Computed values

[r2SCAN on r2SCAN+rVV10 geometries] (101) face of alpha-cristobalite SiO2 carrying 4.9 hydroxyls per square nanometre as single silanols, C atom (in a molecule with no bond to the surface; bonded to H and 2 C; one of 5 alike) of intact adsorbed benzaldehyde, coverage 0.61 per nm²: atoms-in-molecules (AIM) charge on C in the ground state = -0.02 e, q_Bader(C) with the core hole (hole charge included) = -1.21 e, increase in the adsorbate's Bader electron population with the core hole (an overestimate of the charge transfer) = 0.07, peak-to-peak variation of the initial-state carbon 1s shift among like atoms = 0.28 eV
[r2SCAN on r2SCAN+rVV10 geometries] bare NiAl(110), C atom (bonded to 2 H and C, and to Ni of the surface; one of 2 alike) of intact adsorbed C2H4, coverage 1.08 per nm²: atoms-in-molecules (AIM) charge on C in the ground state = -0.25 e, q_Bader(C) with the core hole (hole charge included) = -1.25 e, increase in the adsorbate's Bader electron population with the core hole (an overestimate of the charge transfer) = 0.78
[r2SCAN on r2SCAN+rVV10 geometries] Mo(110), with half a layer of O in threefold hollows (2×1), C atom (bonded to 3 H and Ga, and to Mo of the surface) of intact adsorbed GaMe3, coverage 0.89 per nm² (remark: at best metastable, as a reacted form is lower): atoms-in-molecules (AIM) charge on C in the ground state = -0.55 e, q_Bader(C) with the core hole (hole charge included) = -1.26 e, increase in the adsorbate's Bader electron population with the core hole (an overestimate of the charge transfer) = 0.47
[r2SCAN on r2SCAN+rVV10 geometries] amorphous HfO2 with a surface OH density of 6.7 nm⁻², C atom (bonded to 3 C) of intact adsorbed benzaldehyde, coverage 0.84 per nm² (remark: one small patch, and a learned potential made the glass): atoms-in-molecules (AIM) charge on C in the ground state = 0.00 e, q_Bader(C) with the core hole (hole charge included) = -1.26 e, increase in the adsorbate's Bader electron population with the core hole (an overestimate of the charge transfer) = 0.14
[r2SCAN on r2SCAN+rVV10 geometries] Ru(0001), with a quarter layer of O in hcp hollows (2×2), C atom (in CH3O3S; bonded to 3 H and S) of reacted MeSO3H (split into CH3O3S (on Ru) and H (on O)), coverage 0.99 per nm² (remark: other products may be lower): atoms-in-molecules (AIM) charge on C in the ground state = -0.21 e
[DFT-r2SCAN] 4H-SiC, N_i defect, 4H polytype, charge -1: q_Bader(C) for one atom 1.4 Å from the defect center = -1.65 e, q_Bader(Si) for one atom 1.6 Å from the defect center = 2.81 e, q_Bader(Si) for one atom 1.9 Å from the defect center = 2.74 e, q_Bader(Si) for one atom 2.2 Å from the defect center = 2.77 e, q_Bader(Si) for one atom 2.3 Å from the defect center = 2.75 e, q_Bader(C) for one atom 2.3 Å from the defect center = -2.72 e
[r2SCAN on r2SCAN+rVV10 geometries] amorphous Al2O3 with a surface OH density of 7.2 nm⁻², C atom (in C12H33HfN4; bonded to 3 H and N; one of 4 alike) of reacted Hf(NEtMe)4 (turned into C12H33HfN4 (with H from the slab, on O)), coverage 0.45 per nm² (remark: one small patch, and a learned potential made the glass; the surface is metastable, as it has a lower form; other products may be lower): atoms-in-molecules (AIM) charge on C in the ground state = 0.38 e, q_Bader(C) with the core hole (hole charge included) = -0.76 e, increase in the adsorbate's Bader electron population with the core hole (an overestimate of the charge transfer) = 0.06, peak-to-peak variation of the initial-state carbon 1s shift among like atoms = 0.25 eV
[DFT-r2SCAN] β-Si3N4 (space group P63/m), C on N's site next to Ti on Si's site, charge -1, on the N site with 3 Si at 1.73 to 1.74 Å, atom: C with 2 Si at 1.75 Å and 1 Ti at 1.86 Å, part of the defect: QTAIM atomic charge of C in the ground state = -2.31 e
[r2SCAN on r2SCAN+rVV10 geometries] hydroxylated monoclinic ZrO2(-111), with 4.5 bridging OH per nm², C atom (in CH3O3S; bonded to 3 H and S) of reacted MeSO3H (split into CH3O3S (on Zr) and H (on O)), coverage 0.75 per nm² (remark: other products may be lower): atoms-in-molecules (AIM) charge on C in the ground state = -0.17 e, q_Bader(C) with the core hole (hole charge included) = -1.21 e, increase in the adsorbate's Bader electron population with the core hole (an overestimate of the charge transfer) = 0.12
[r2SCAN on r2SCAN+rVV10 geometries] gaseous N,N'-di-tert-butylacetamidine (HtBu-amd), C atom (bonded to N and 3 C; C-N 1.47 Å, C-C 1.53 Å), isolated molecule: atoms-in-molecules (AIM) charge on C in the ground state = 0.42 e, q_Bader(C) with the core hole (hole charge included) = -0.67 e
[r2SCAN on r2SCAN+rVV10 geometries] clean Co(0001), C atom (in C4H10Al; bonded to 2 H, C and Al; C-C 1.53 Å, C-Al 1.98 Å) of reacted AlEt3 (split into C4H10Al (on Co) and C2H5 (on Co)), coverage 1.19 per nm² (remark: other products may be lower): atoms-in-molecules (AIM) charge on C in the ground state = -0.65 e
[r2SCAN on r2SCAN+rVV10 geometries] clean AlN(10-10) surface, C atom (in C2H5O; bonded to 3 H and C) of reacted EtOH (split into C2H5O (on Al) and H (on N)), coverage 1.08 per nm² (remark: other products may be lower): atoms-in-molecules (AIM) charge on C in the ground state = -0.09 e, q_Bader(C) with the core hole (hole charge included) = -1.16 e, increase in the adsorbate's Bader electron population with the core hole (an overestimate of the charge transfer) = 0.16
[r2SCAN on r2SCAN+rVV10 geometries] gaseous cyclohexene, C atom (bonded to H and 2 C; one of 2 alike), isolated molecule: atoms-in-molecules (AIM) charge on C in the ground state = -0.18 e, q_Bader(C) with the core hole (hole charge included) = -1.21 e
[r2SCAN on r2SCAN+rVV10 geometries] H-terminated Si(100)-(2×1) (one H per dimer atom), C atom (in C4H9O; bonded to 2 H, O and C) of reacted butanal (turned into C4H9O (with H from the slab, on Si)), coverage 0.85 per nm² (remark: other products may be lower): atoms-in-molecules (AIM) charge on C in the ground state = 0.50 e, q_Bader(C) with the core hole (hole charge included) = -0.57 e, increase in the adsorbate's Bader electron population with the core hole (an overestimate of the charge transfer) = 0.17
[r2SCAN on r2SCAN+rVV10 geometries] clean W(110), C atom (in C2H6N; bonded to 3 H and N; one of 2 alike) of the adsorbed product of the step SiMe3(NMe2) → SiMe3* + NMe2*, coverage 0.88 per nm² (remark: the product may have lower forms): atoms-in-molecules (AIM) charge on C in the ground state = 0.35 e, q_Bader(C) with the core hole (hole charge included) = -0.75 e, increase in the adsorbate's Bader electron population with the core hole (an overestimate of the charge transfer) = 0.55, peak-to-peak variation of the initial-state carbon 1s shift among like atoms = 0.10 eV
[r2SCAN on r2SCAN+rVV10 geometries] (2×2)-O_fcc/Ir(111) at θ_O = 0.25, C atom (bonded to 2 H and 2 C; 2.5 Å above the adsorbate-free surface's top heavy atom) of intact adsorbed Ru(EtCp)2, coverage 0.98 per nm² (remark: partly dissociated, with a bond stretched by over 18%; the hole is probably overscreened in this small cell): q_Bader(C) with the core hole (hole charge included) = -1.08 e, increase in the adsorbate's Bader electron population with the core hole (an overestimate of the charge transfer) = 0.36
[r2SCAN on r2SCAN+rVV10 geometries] clean RuAl(110) surface, C atom (bonded to O and Co; one of 3 alike) of intact adsorbed dicobalt hexacarbonyl tert-butylacetylene, coverage 1.00 per nm² (remark: at best metastable, as a reacted form is lower): atoms-in-molecules (AIM) charge on C in the ground state = 0.99 e, q_Bader(C) with the core hole (hole charge included) = 0.36 e, increase in the adsorbate's Bader electron population with the core hole (an overestimate of the charge transfer) = 0.86, peak-to-peak variation of the initial-state carbon 1s shift among like atoms = 0.23 eV
[r2SCAN on r2SCAN+rVV10 geometries] bare amorphous InGaZnO4, C atom (bonded to 3 H and C) of intact adsorbed Pt(MeCp)Me3, coverage 0.86 per nm² (remark: one small patch, and a learned potential made the glass): atoms-in-molecules (AIM) charge on C in the ground state = 0.03 e, q_Bader(C) with the core hole (hole charge included) = -1.11 e, increase in the adsorbate's Bader electron population with the core hole (an overestimate of the charge transfer) = 0.09
[r2SCAN on r2SCAN+rVV10 geometries] bare Cu(111), C atom (in C8H8O2Ru; bonded to O and Ru, and to Cu of the surface; one of 2 alike) of reacted tricarbonyl(1,3-cyclohexadiene)ruthenium (split into C8H8O2Ru (on Cu) and CO (on Cu)), coverage 1.14 per nm² (remark: other products may be lower): atoms-in-molecules (AIM) charge on C in the ground state = 0.85 e, q_Bader(C) with the core hole (hole charge included) = 0.18 e, increase in the adsorbate's Bader electron population with the core hole (an overestimate of the charge transfer) = 0.93
[r2SCAN on r2SCAN+rVV10 geometries] O/TiN(111) (1 ML in bulk-continuation N sites, 1/3 of the O present as OH), C atom (in C6H19N2Si, which has no bond to the surface; bonded to 3 H and Si; C-Si 1.84 Å) of reacted SiMe2(NMe2)2 (turned into C6H19N2Si (with H from the slab, with no bond to the surface)), coverage 1.08 per nm² (remark: an idealized termination; other products may be lower): atoms-in-molecules (AIM) charge on C in the ground state = -0.83 e
[r2SCAN on r2SCAN+rVV10 geometries] clean Rh(111), C atom (in C5H5Mg; bonded to H, 2 C and Mg; one of 5 alike) of reacted MgCp2 (split into C5H5Mg (on Rh) and C5H5 (on Rh)), coverage 1.01 per nm² (remark: other products may be lower): atoms-in-molecules (AIM) charge on C in the ground state = -0.20 e
[DFT-r2SCAN] beta-Ga2O3 (space group C2/m), C on O's site next to interstitial Ga, charge +3, on the Ga site with 4 O at 1.84 to 1.87 Å and the O site with 3 Ga at 1.84 to 1.94 Å, atom: C with 1 O at 1.56 Å and 3 Ga at 1.91 to 2.01 Å, part of the defect: QTAIM atomic charge of C in the ground state = -0.72 e
[r2SCAN on r2SCAN+rVV10 geometries] clean Si-Co-Si trilayer-terminated CoSi2(111), C atom (in C4H10AlO; bonded to 3 H and C; one of 2 alike) of reacted AlMe2(OiPr) (split into C4H10AlO (on Co and Si) and CH3 (on Si)), coverage 0.91 per nm² (remark: other products may be lower; the hole is probably overscreened in this small cell): q_Bader(C) with the core hole (hole charge included) = -1.10 e, increase in the adsorbate's Bader electron population with the core hole (an overestimate of the charge transfer) = 0.39
[r2SCAN on r2SCAN+rVV10 geometries] gaseous tetramethoxotitanium (Ti(OMe)4), C atom (bonded to 3 H and O; one of 4 alike), isolated molecule: atoms-in-molecules (AIM) charge on C in the ground state = 0.54 e, q_Bader(C) with the core hole (hole charge included) = -0.55 e